- AmAuCsSe₃ in Cmcm: r²SCAN+rVV10 bandgap calculated with spin–orbit coupling (SOC) 0.00 eV
- C₁₀H₂₂Cl₂N₂O₄ in P1̄: r²SCAN+rVV10 dNN(H–N) 1.03 Å, dNN(C–H) 1.09 Å, dNN(C–O) 1.25 Å, dNN(C–Cl) 1.80 Å
- CuS₂Se₃Y₆ in C2/m: r²SCAN bare Drude plasma energy 2.46 eV, smallest principal value of unscreened ħω_p 2.36 eV, lowest plasmon frequency 16.78 eV, −Re(ε)/Im(ε) at a wavelength of 633 nm 0.31, αs (opaque sample) 53 %, luminous transmittance of a 10 nm thick film 57 %
- AsFS₅ in P1: r²SCAN+rVV10 elastic constant C24 -1.8 GPa, elastic constant C25 -2.5 GPa, elastic constant C26 -3.8 GPa, elastic constant C34 -0.1 GPa, elastic constant C35 1.0 GPa, elastic constant C36 -1.2 GPa
- calcium magnesium orthosilicate in Pnma: r²SCAN average Bader volume of Ca 11.7 Å^3, average Bader volume of Mg 4.9 Å^3, average Bader volume of Si 2.7 Å^3, average Bader volume of O 15.0 Å^3
- NaAg2LuF8 in I422: HSE calculated VBM–CBM gap 3.19 eV
- CaCrLaO₆V in Pc: r²SCAN+U separation of the two highest valence bands in the VBM spin channel 0.00 eV
- CrFeO₆Sr₂ in P1: r²SCAN+U 3d-projected electron count per Fe site in the occupied bands 5.7, centre of gravity of the occupied Fe 3d states with respect to the top of the valence band -5.75 eV, 3d-projected electron count per Cr site in the occupied bands 3.9, centre of gravity of the occupied Cr 3d states with respect to the top of the valence band -3.92 eV, 2p-projected electron count per O site in the occupied bands 5.1, centre of gravity of the occupied O 2p states with respect to the top of the valence band -2.67 eV
- Al₁₀Ru₂Sr in Cmcm: r²SCAN 4d-projected electron count per Ru site in the occupied bands 7.7, normalized first moment of the occupied Ru 4d projected density of states about EF -2.52 eV, 3p-projected electron count per Al site in the occupied bands 2.2, normalized first moment of the occupied Al 3p projected density of states about EF -3.71 eV
- AsHfNi₅ in P4/mmm: r²SCAN interband contribution to ε2 at 0.5 eV 33, interband contribution to ε2 at 0.75 eV 35, interband contribution to ε2 at 1 eV 34, interband contribution to ε2 at 1.25 eV 32, interband contribution to ε2 at 1.5 eV 37, interband contribution to ε2 at 2 eV 31
- RhAs2 in Pnnm: r²SCAN elastic constant C11 254 GPa, elastic constant C12 84.3 GPa, elastic constant C13 134 GPa, elastic constant C22 336 GPa, elastic constant C23 71.5 GPa, elastic constant C33 167 GPa
- C₁₂H₆F₂N₂O₂ in P1̄: r²SCAN+rVV10 shifted to the HSE06 gap static index of refraction (electronic only) 1.81, electronic part of the relative permittivity (εel) 3.29, n at 589 nm 1.88, zero-frequency electronic birefringence Δn(0) 0.516, optical birefringence at 589 nm 0.594, Abbe's number 16
- Mn₃Sn in Pm3̄n: r²SCAN N(EF) including spin-orbit coupling 0.61 per eV per atom
- Ba₂Cu₃F₂O₄ in I4/mmm: r²SCAN+SOC net spin magnetization 0.07 T
- Pd8Ga2Bi in C2/m: r²SCAN reflectance at 450 nm 51 %, reflectance at 550 nm 58 %, reflectance at 633 nm 61 %, reflectance at 650 nm 61 %
- Br₈K₃NiTl₃ in R3̄m: r²SCAN+U+rVV10 shifted to the HSE06 gap energy at which direct absorption first reaches 1 per micrometre 4.16 eV, calculated absorption threshold measured from the band-gap energy 1.05 eV, energy at which direct absorption first reaches 10 per micrometre 5.09 eV, direct absorption coefficient at 589 nm 0.00 per μm, maximum theoretical PV efficiency for a 0.5-micrometer-thick absorber (direct absorption only) 0.9 %
- Y8Si3Te4S in R-3m: r²SCAN+rVV10 4d-projected electron count per Y site in the occupied bands 2.0, normalized first moment of the occupied Y 4d projected density of states about EF -3.02 eV, 3p-projected electron count per Si site in the occupied bands 3.3, normalized first moment of the occupied Si 3p projected density of states about EF -1.87 eV, 5s-projected electron count per Te site in the occupied bands 1.6, normalized first moment of the occupied Te 5s projected density of states about EF -12.25 eV
- BaSrAuGeSi2 in Fmmm: r²SCAN interband contribution to ε2 at 0.5 eV 13, interband contribution to ε2 at 0.75 eV 19, interband contribution to ε2 at 1 eV 16, interband contribution to ε2 at 1.25 eV 14, interband contribution to ε2 at 1.5 eV 15, interband contribution to ε2 at 2 eV 15
- B₄HoMn in Pbam: r²SCAN ΔHf -0.69 eV atom⁻¹
- CCo₂La₂Si₂ in C2/m: r²SCAN slope of ln(magnetic moment) vs. ln(volume) 5.24, incompressibility K 92.3 GPa
- BiDy₃O₇ in Cmcm: r²SCAN valence-band separation Ev1 − Ev2 0.03 eV
- NiPd₂Ta in I4/mmm: r²SCAN interband contribution to ε2 at 0.5 eV 1.2, interband contribution to ε2 at 0.75 eV 14, interband contribution to ε2 at 1 eV 21, interband contribution to ε2 at 1.25 eV 21, interband contribution to ε2 at 1.5 eV 24, interband contribution to ε2 at 2 eV 31
- Mg₅SnY₆ in Cmmm: r²SCAN elastic constant C44 49.9 GPa, elastic constant C55 51.0 GPa, elastic constant C66 12.5 GPa
- CsLuMnS₃ in Cmcm: r²SCAN+rVV10 max. atomic-sphere spin moment ms 3.97 μB